Simulation summary

tetragonal Cd2 S1 Se1 (100) surface in P4/nmm, no. 129, t_film = 10.0 Å
functional: r²SCAN
average distance from each atom to its closest neighbor: 2.580 Å
film thickness t from the outermost nuclear positions: 8.224 Å
minimum atomic pair distance r_min: 2.497 Å

4H-elemental silver (0001) surface, t_film = 7.3 Å
functional: PBE
average distance from each atom to its closest neighbor: 2.917 Å
film thickness t from the outermost nuclear positions: 4.787 Å
minimum atomic pair distance r_min: 2.917 Å

hexagonal delafossite copper scandium oxide (11-20) surface, t_film = 8.1 Å
functional: PBE
average distance from each atom to its closest neighbor: 1.897 Å
film thickness t from the outermost nuclear positions: 6.382 Å
minimum atomic pair distance r_min: 1.833 Å

orthorhombic SiC (carborundum) in Pmma, no. 51, (100)-oriented surface, t_film = 7.5 Å
functional: r²SCAN
average distance from each atom to its closest neighbor: 1.761 Å
film thickness t from the outermost nuclear positions: 6.276 Å
minimum atomic pair distance r_min: 1.516 Å

tetragonal FeCl2 (iron(II) chloride) in P42/mnm, no. 136, (100)-oriented surface, t_film = 5.9 Å
functional: PBE
remark: not the ground state
average distance from each atom to its closest neighbor: 2.363 Å
film thickness t from the outermost nuclear positions: 5.208 Å
minimum atomic pair distance r_min: 2.361 Å

monoclinic Hf1 Ta1 Te4 in P2/m, no. 10, two-dimensional (2D) nanosheet, N = 2 layers
functional: r²SCAN+D3(BJ)
average distance from each atom to its closest neighbor: 2.819 Å
thickness excluding van der Waals radii: 10.40 Å
mean spacing of neighbouring layers: 6.811 Å

monoclinic Mo1 O6 W1 in Pm, no. 6, two-dimensional (2D) nanosheet, N = 2 layers
functional: rev-vdW-DF2
average distance from each atom to its closest neighbor: 1.787 Å
thickness excluding van der Waals radii: 13.57 Å
mean spacing of neighbouring layers: 7.214 Å

β-elemental tin (110) surface, t_film = 6.2 Å
functional: PBEsol
average distance from each atom to its closest neighbor: 2.973 Å
film thickness t from the outermost nuclear positions: 3.987 Å
minimum atomic pair distance r_min: 2.973 Å